an isolated pair of neutral Sb and I atoms, lowest electronic state found, spin-unrestricted | scalar-relativistic r²SCAN | ⟨S^2⟩ at 1.4 Å separation 2.01 | ⟨S^2⟩ at 1.5 Å separation 2.01 | ⟨S^2⟩ at 1.6 Å separation 2.01 | ⟨S^2⟩ at 1.8 Å separation 2.01 | ⟨S^2⟩ at 2 Å separation 2.01 | ⟨S^2⟩ at 2.2 Å separation 2.01
Mo + La system (two neutral atoms in free space), lowest electronic state found, spin-unrestricted | scalar-relativistic r²SCAN | ⟨S^2⟩ at 0.8 Å separation 0.76 | ⟨S^2⟩ at 0.9 Å separation 0.75 | ⟨S^2⟩ at 1 Å separation 0.76 | ⟨S^2⟩ at 1.1 Å separation 0.75 | ⟨S^2⟩ at 1.2 Å separation 0.76 | ⟨S^2⟩ at 1.3 Å separation 0.75
Se + Xe system (two neutral atoms in free space), lowest electronic state found, spin-unrestricted | scalar-relativistic r²SCAN | ⟨S^2⟩ at 3.5 Å separation 2.01
O + P system (two neutral atoms in free space), lowest electronic state found, spin-unrestricted | scalar-relativistic r²SCAN | ⟨S^2⟩ at 0.1 Å separation 3.75 | ⟨S^2⟩ at 0.125 Å separation 3.75 | ⟨S^2⟩ at 0.15 Å separation 0.76 | ⟨S^2⟩ at 0.2 Å separation 0.76 | ⟨S^2⟩ at 0.25 Å separation 0.76 | ⟨S^2⟩ at 0.3 Å separation 0.76
O + Kr system (two neutral atoms in free space), lowest electronic state found, spin-unrestricted | scalar-relativistic r²SCAN | ⟨S^2⟩ at 0.45 Å separation 2.00 | ⟨S^2⟩ at 0.5 Å separation 2.00 | ⟨S^2⟩ at 0.6 Å separation 0.00 | ⟨S^2⟩ at 0.7 Å separation 0.00 | ⟨S^2⟩ at 0.8 Å separation 0.00 | ⟨S^2⟩ at 0.9 Å separation 0.00
S + Kr system (two neutral atoms in free space), lowest electronic state found, spin-unrestricted | scalar-relativistic r²SCAN | ⟨S^2⟩ at 3 Å separation 2.01 | ⟨S^2⟩ at 3.25 Å separation 2.01
Ni + Ga system (two neutral atoms in free space), lowest electronic state found, spin-unrestricted | scalar-relativistic r²SCAN | ⟨S^2⟩ at 2 Å separation 0.78
Xe + Pb system (two neutral atoms in free space), lowest electronic state found, spin-unrestricted | scalar-relativistic r²SCAN | ⟨S^2⟩ at 0.4 Å separation 2.01 | ⟨S^2⟩ at 0.45 Å separation 2.01 | ⟨S^2⟩ at 0.5 Å separation 2.01 | ⟨S^2⟩ at 0.6 Å separation 1.01 | ⟨S^2⟩ at 0.7 Å separation 6.00 | ⟨S^2⟩ at 0.8 Å separation 6.05